Calculated properties

Al [Fm-3m, No. 225], pulled along [100] under a steady isostatic pressure of 4 GPa, otherwise free to deform, stress and strain zeroed after pressurization / DFT-r2SCAN / separation of the neighboring aluminum atoms pulled apart most under tensile loading to 12.5% strain: 2.926 Å / separation of the neighboring aluminum atoms pulled apart most under tensile loading to 15% strain: 2.959 Å / separation of the neighboring aluminum atoms pulled apart most under tensile loading to 17.5% strain: 2.993 Å